Computed values

* monoclinic Sc6Si2BiSe3 in C2/m: r2SCAN meta-GGA (remark: metallic, and in good metals electrons carry most of the heat) bulk over shear modulus 1.57, longitudinal sound speed 5.35 km/s, transverse sound speed 3.14 km/s, mean sound speed 3.48 km/s, Debye temperature 371 K, minimum lattice thermal conductivity 0.83 W/(m K)
* orthorhombic SrAg3Zn2 in Cmcm: r2SCAN meta-GGA (remark: metallic, and in good metals electrons carry most of the heat) bulk over shear modulus 3.04, longitudinal sound speed 3.47 km/s, transverse sound speed 1.66 km/s, mean sound speed 1.86 km/s, Debye temperature 201 K, minimum lattice thermal conductivity 0.50 W/(m K)
* orthorhombic BaCa2Au4 in Immm: r2SCAN meta-GGA (remark: metallic, and in good metals electrons carry most of the heat) bulk over shear modulus 2.62, longitudinal sound speed 2.97 km/s, transverse sound speed 1.49 km/s, mean sound speed 1.67 km/s, Debye temperature 167 K, minimum lattice thermal conductivity 0.37 W/(m K)
* tetragonal Ni6AlSi in P4/mmm: r2SCAN meta-GGA (remark: metallic, and in good metals electrons carry most of the heat) bulk over shear modulus 1.96, longitudinal sound speed 6.84 km/s, transverse sound speed 3.77 km/s, mean sound speed 4.20 km/s, Debye temperature 568 K, minimum lattice thermal conductivity 1.6 W/(m K)
* Na3YBr6 in P21/c: r2SCAN+rVV10 bulk over shear modulus 2.10, longitudinal sound speed 3.07 km/s, transverse sound speed 1.66 km/s, mean sound speed 1.85 km/s, Debye temperature 180 K, minimum lattice thermal conductivity 0.38 W/(m K)
* GdAl3(BO3)4 in R32: r2SCAN meta-GGA bulk over shear modulus 2.27, longitudinal sound speed 8.63 km/s, transverse sound speed 4.55 km/s, mean sound speed 5.08 km/s, Debye temperature 726 K, minimum lattice thermal conductivity 2.3 W/(m K)
* triclinic C2H7GdO8S in P-1: r2SCAN+rVV10 bulk over shear modulus 2.15, longitudinal sound speed 5.07 km/s, transverse sound speed 2.72 km/s, mean sound speed 3.03 km/s, Debye temperature 434 K, minimum lattice thermal conductivity 1.3 W/(m K)
* tetragonal Ca2PdAuN in P4/mmm: r2SCAN meta-GGA (remark: metallic, and in good metals electrons carry most of the heat) bulk over shear modulus 1.97, longitudinal sound speed 4.42 km/s, transverse sound speed 2.43 km/s, mean sound speed 2.71 km/s, Debye temperature 303 K, minimum lattice thermal conductivity 0.73 W/(m K)
* tetragonal ScRh2PtB in P4/mmm: r2SCAN meta-GGA (remark: metallic, and in good metals electrons carry most of the heat) bulk over shear modulus 2.37, longitudinal sound speed 5.56 km/s, transverse sound speed 2.89 km/s, mean sound speed 3.24 km/s, Debye temperature 399 K, minimum lattice thermal conductivity 1.1 W/(m K)
* HfZr5Zn6 in Cmmm: r2SCAN meta-GGA (remark: metallic, and in good metals electrons carry most of the heat) bulk over shear modulus 2.20, longitudinal sound speed 4.90 km/s, transverse sound speed 2.61 km/s, mean sound speed 2.91 km/s, Debye temperature 329 K, minimum lattice thermal conductivity 0.81 W/(m K)
* FeNi2 in C2/m: r2SCAN meta-GGA (remark: metallic, and in good metals electrons carry most of the heat) bulk over shear modulus 2.40, longitudinal sound speed 5.97 km/s, transverse sound speed 3.09 km/s, mean sound speed 3.46 km/s, Debye temperature 463 K, minimum lattice thermal conductivity 1.4 W/(m K)
* tetragonal CrZrSnO6 in P42nm: r2SCAN+U bulk over shear modulus 2.40, longitudinal sound speed 7.72 km/s, transverse sound speed 4.00 km/s, mean sound speed 4.47 km/s, Debye temperature 590 K, minimum lattice thermal conductivity 1.7 W/(m K)
* C10H5FN2 in P-1: r2SCAN+rVV10 bulk over shear modulus 2.48, longitudinal sound speed 3.71 km/s, transverse sound speed 1.90 km/s, mean sound speed 2.13 km/s, Debye temperature 286 K, minimum lattice thermal conductivity 0.85 W/(m K)
* orthorhombic YPdAg in Cmcm: r2SCAN meta-GGA (remark: metallic, and in good metals electrons carry most of the heat) bulk over shear modulus 3.44, longitudinal sound speed 4.03 km/s, transverse sound speed 1.85 km/s, mean sound speed 2.08 km/s, Debye temperature 227 K, minimum lattice thermal conductivity 0.58 W/(m K)
* triclinic (NH4)2Mo4O13: r2SCAN+rVV10 bulk over shear modulus 2.17, longitudinal sound speed 3.98 km/s, transverse sound speed 2.13 km/s, mean sound speed 2.37 km/s, Debye temperature 321 K, minimum lattice thermal conductivity 0.94 W/(m K)
* monoclinic Zn2Sn2AsP3 in C2: r2SCAN meta-GGA bulk over shear modulus 1.70, longitudinal sound speed 5.13 km/s, transverse sound speed 2.94 km/s, mean sound speed 3.27 km/s, Debye temperature 341 K, minimum lattice thermal conductivity 0.75 W/(m K)
* orthorhombic Ca3Ni2Ga3 in Cmcm: r2SCAN meta-GGA (remark: metallic, and in good metals electrons carry most of the heat) bulk over shear modulus 2.32, longitudinal sound speed 4.47 km/s, transverse sound speed 2.34 km/s, mean sound speed 2.62 km/s, Debye temperature 284 K, minimum lattice thermal conductivity 0.68 W/(m K)
* C11H10N2 in P-1: r2SCAN+rVV10 bulk over shear modulus 2.28, longitudinal sound speed 3.75 km/s, transverse sound speed 1.98 km/s, mean sound speed 2.21 km/s, Debye temperature 313 K, minimum lattice thermal conductivity 0.97 W/(m K)
* α-cristobalite gallium phosphate: r2SCAN meta-GGA bulk over shear modulus 0.76, longitudinal sound speed 4.02 km/s, transverse sound speed 2.78 km/s, mean sound speed 3.02 km/s, Debye temperature 374 K, minimum lattice thermal conductivity 0.92 W/(m K)
* tetragonal Ba2Tb2Cu2Ti2O11 in P4/mmm: r2SCAN meta-GGA bulk over shear modulus 1.76, longitudinal sound speed 6.06 km/s, transverse sound speed 3.45 km/s, mean sound speed 3.83 km/s, Debye temperature 493 K, minimum lattice thermal conductivity 1.3 W/(m K)
* Sc11Ru4 in Fm-3m: r2SCAN meta-GGA (remark: metallic, and in good metals electrons carry most of the heat) bulk over shear modulus 4.13, longitudinal sound speed 5.06 km/s, transverse sound speed 2.16 km/s, mean sound speed 2.45 km/s, Debye temperature 269 K, minimum lattice thermal conductivity 0.71 W/(m K)
* monoclinic Y2GaAl2 in C2/m: r2SCAN meta-GGA (remark: metallic, and in good metals electrons carry most of the heat) bulk over shear modulus 1.47, longitudinal sound speed 5.63 km/s, transverse sound speed 3.36 km/s, mean sound speed 3.72 km/s, Debye temperature 394 K, minimum lattice thermal conductivity 0.87 W/(m K)
* sphene (calcium titanium silicate) in C2/c: r2SCAN meta-GGA bulk over shear modulus 1.81, longitudinal sound speed 8.19 km/s, transverse sound speed 4.62 km/s, mean sound speed 5.14 km/s, Debye temperature 678 K, minimum lattice thermal conductivity 1.9 W/(m K)
* NaBrO3 in P213: r2SCAN meta-GGA bulk over shear modulus 1.73, longitudinal sound speed 4.13 km/s, transverse sound speed 2.36 km/s, mean sound speed 2.62 km/s, Debye temperature 318 K, minimum lattice thermal conductivity 0.82 W/(m K); vs lab value: longitudinal speed of sound 4 km/s (298 K), transverse speed of sound 2.236 km/s (cubic, single crystal, 300 K, Hill average of single-crystal constants, adiabatic, ultrasonic pulse), Debye temperature 247 K
* SrCu8P4 in I4/m: r2SCAN meta-GGA (remark: metallic, and in good metals electrons carry most of the heat) bulk over shear modulus 3.06, longitudinal sound speed 4.84 km/s, transverse sound speed 2.31 km/s, mean sound speed 2.60 km/s, Debye temperature 315 K, minimum lattice thermal conductivity 0.87 W/(m K)
* monoclinic BiNb2O6 in C2/m: r2SCAN meta-GGA (remark: metallic, and in good metals electrons carry most of the heat) bulk over shear modulus 2.43, longitudinal sound speed 5.53 km/s, transverse sound speed 2.85 km/s, mean sound speed 3.19 km/s, Debye temperature 392 K, minimum lattice thermal conductivity 1.1 W/(m K)
* Ti5Co4Pd in P4/mmm: r2SCAN meta-GGA (remark: metallic, and in good metals electrons carry most of the heat) bulk over shear modulus 2.46, longitudinal sound speed 5.88 km/s, transverse sound speed 3.02 km/s, mean sound speed 3.38 km/s, Debye temperature 420 K, minimum lattice thermal conductivity 1.2 W/(m K)
* HfZn4 in Imma: r2SCAN meta-GGA (remark: metallic, and in good metals electrons carry most of the heat) bulk over shear modulus 2.28, longitudinal sound speed 4.26 km/s, transverse sound speed 2.24 km/s, mean sound speed 2.50 km/s, Debye temperature 298 K, minimum lattice thermal conductivity 0.78 W/(m K)
* monoclinic Co2PdPt2 in C2/m: r2SCAN meta-GGA (remark: metallic, and in good metals electrons carry most of the heat) bulk over shear modulus 2.63, longitudinal sound speed 4.61 km/s, transverse sound speed 2.32 km/s, mean sound speed 2.60 km/s, Debye temperature 322 K, minimum lattice thermal conductivity 0.89 W/(m K)
* tetragonal MgFeRu4Ga2 in P4/mmm: r2SCAN meta-GGA (remark: metallic, and in good metals electrons carry most of the heat) bulk over shear modulus 1.98, longitudinal sound speed 5.96 km/s, transverse sound speed 3.27 km/s, mean sound speed 3.65 km/s, Debye temperature 455 K, minimum lattice thermal conductivity 1.2 W/(m K)
* triclinic Mn2FeV3(PO4)6 in P1: r2SCAN+U bulk over shear modulus 2.48, longitudinal sound speed 8.13 km/s, transverse sound speed 4.16 km/s, mean sound speed 4.66 km/s, Debye temperature 603 K, minimum lattice thermal conductivity 1.7 W/(m K)
* Sr3AgIn3 in C2/m: r2SCAN meta-GGA (remark: metallic, and in good metals electrons carry most of the heat) bulk over shear modulus 2.16, longitudinal sound speed 3.17 km/s, transverse sound speed 1.69 km/s, mean sound speed 1.89 km/s, Debye temperature 177 K, minimum lattice thermal conductivity 0.36 W/(m K)